Calculated properties

gaseous TaCl2(OMe) (name: dichloro(methoxo)tantalum) was studied in binary-encounter-Bethe (BEB) theory on G0W0 levels//ωB97X-D3(BJ) (remark: not checked against measurements; spin-contaminated), where its peak total electron-impact ionisation cross-section equals 17.1 Å² and its energy of the electron-impact ionisation cross-section maximum equals 70 eV.
Within binary-encounter-Bethe (BEB) theory on G0W0 levels//ωB97X-D3(BJ), gaseous SnF4(NHMe2) (name: (dimethylamine)tetrafluorotin) (remark: this method missed its lab check) is found to have a peak total electron-impact ionisation cross-section of 15.4 Å².
gaseous Te(SiH3) (name: (silyl)tellurium) was studied in binary-encounter-Bethe (BEB) theory on Hartree-Fock orbitals with an ωB97M-V threshold (remark: this method missed its lab check), where its peak total electron-impact ionisation cross-section equals 9.86 Å².
gaseous SnMe2F (name: fluorodimethyltin) was studied in binary-encounter-Bethe (BEB) theory on G0W0 levels//ωB97X-D3(BJ) (remark: this method missed its lab check), where its peak total electron-impact ionisation cross-section equals 11.5 Å².
gaseous HfCpMe (name: (cyclopentadienyl)(methyl)hafnium) was studied in binary-encounter-Bethe (BEB) theory on G0W0 levels//ωB97X-D3(BJ) (remark: not checked against measurements; spin-contaminated), where its peak total electron-impact ionisation cross-section equals 22.0 Å² and its energy of the electron-impact ionisation cross-section maximum equals 64 eV.
gaseous Sb(NEtMe)2(OH) (name: bis(ethylmethylamido)(hydroxo)antimony) was studied in binary-encounter-Bethe (BEB) theory on G0W0 levels//ωB97X-D3(BJ) (remark: this method missed its lab check), where its peak total electron-impact ionisation cross-section equals 29.6 Å².
Within binary-encounter-Bethe (BEB) theory on G0W0 levels//ωB97X-D3(BJ), gaseous GeCl2(OH2) (name: aquadichlorogermanium) (remark: this method missed its lab check) is found to have a peak total electron-impact ionisation cross-section of 13.1 Å².
Within binary-encounter-Bethe (BEB) theory on Hartree-Fock orbitals with an ωB97M-V threshold, gaseous Zr(NMe2)3(OSiH3) (name: tris(dimethylamido)(siloxo)zirconium) (remark: not checked against measurements) is found to have a peak total electron-impact ionisation cross-section of 32.7 Å² and an energy of the electron-impact ionisation cross-section maximum of 76 eV.
gaseous Ge2H6 (name: digermane) was studied in binary-encounter-Bethe (BEB) theory on Hartree-Fock orbitals with an ωB97M-V threshold (remark: this method missed its lab check), where its peak total electron-impact ionisation cross-section equals 9.33 Å².
Within binary-encounter-Bethe (BEB) theory on G0W0 levels//ωB97X-D3(BJ), gaseous CH2NHMe (name: methylaminomethyl radical) (remark: this method missed its lab check) is found to have a peak total electron-impact ionisation cross-section of 8.73 Å².
gaseous GeF4(NCMe) (name: (acetonitrile)tetrafluorogermanium) was studied in binary-encounter-Bethe (BEB) theory on Hartree-Fock orbitals with an ωB97M-V threshold (remark: this method missed its lab check; its ionization threshold is unsure), where its peak total electron-impact ionisation cross-section equals 11.4 Å².
gaseous Si(CF3)Cl (name: chloro(trifluoromethyl)silicon) was studied in binary-encounter-Bethe (BEB) theory on G0W0 levels//ωB97X-D3(BJ) (remark: this method missed its lab check), where its peak total electron-impact ionisation cross-section equals 11.1 Å².
gaseous AlCl3(py) (name: trichloro(pyridine)aluminium) was studied in binary-encounter-Bethe (BEB) theory on Hartree-Fock orbitals with an ωB97M-V threshold (remark: this method missed its lab check), where its peak total electron-impact ionisation cross-section equals 22.8 Å².
gaseous SiMe3(dmae) (name: (2-dimethylaminoethoxy)trimethylsilane) was studied in binary-encounter-Bethe (BEB) theory on Hartree-Fock orbitals with an ωB97M-V threshold (remark: this method missed its lab check), where its peak total electron-impact ionisation cross-section equals 25.6 Å².
gaseous SeO2Cl (name: chlorodioxoselenium) was studied in binary-encounter-Bethe (BEB) theory on Hartree-Fock orbitals with an ωB97M-V threshold (remark: this method missed its lab check; its ionization threshold is unsure), where its peak total electron-impact ionisation cross-section equals 8.19 Å².
Within binary-encounter-Bethe (BEB) theory on Hartree-Fock orbitals with an ωB97M-V threshold, gaseous InCl2(NEt2) (name: dichloro(diethylamido)indium) (remark: this method missed its lab check) is found to have a peak total electron-impact ionisation cross-section of 22.1 Å².
Within binary-encounter-Bethe (BEB) theory on G0W0 levels//ωB97X-D3(BJ), gaseous MgCp(iPr) (name: (cyclopentadienyl)(isopropyl)magnesium) (remark: this method missed its lab check) is found to have a peak total electron-impact ionisation cross-section of 24.4 Å².
Within binary-encounter-Bethe (BEB) theory on G0W0 levels//ωB97X-D3(BJ), gaseous InH3(AsH3) (name: (arsine)trihydridoindium) (remark: this method missed its lab check) is found to have a peak total electron-impact ionisation cross-section of 11.1 Å².
gaseous B(OH)3 (name: trihydroxyborane) was studied in binary-encounter-Bethe (BEB) theory on G0W0 levels//ωB97X-D3(BJ) (remark: this method missed its lab check), where its peak total electron-impact ionisation cross-section equals 7.38 Å².
gaseous AlHBr2 (name: dibromohydridoaluminium) was studied in binary-encounter-Bethe (BEB) theory on G0W0 levels//ωB97X-D3(BJ) (remark: this method missed its lab check), where its peak total electron-impact ionisation cross-section equals 11.7 Å².
Within binary-encounter-Bethe (BEB) theory on Hartree-Fock orbitals with an ωB97M-V threshold, gaseous BiCl (name: bismuth monochloride) (remark: this method missed its lab check) is found to have a peak total electron-impact ionisation cross-section of 8.52 Å².
Within binary-encounter-Bethe (BEB) theory on Hartree-Fock orbitals with an ωB97M-V threshold, gaseous InH2(NMe2) (name: (dimethylamido)dihydridoindium) (remark: this method missed its lab check) is found to have a peak total electron-impact ionisation cross-section of 12.9 Å².
Within binary-encounter-Bethe (BEB) theory on G0W0 levels//ωB97X-D3(BJ), gaseous MoF4 (name: molybdenum tetrafluoride) (remark: not checked against measurements) is found to have a peak total electron-impact ionisation cross-section of 9.13 Å² and an energy of the electron-impact ionisation cross-section maximum of 112 eV.
gaseous Mo(CO)5 (name: pentacarbonylmolybdenum) was studied in binary-encounter-Bethe (BEB) theory on G0W0 levels//ωB97X-D3(BJ) (remark: not checked against measurements), where its peak total electron-impact ionisation cross-section equals 21.1 Å² and its energy of the electron-impact ionisation cross-section maximum equals 86 eV.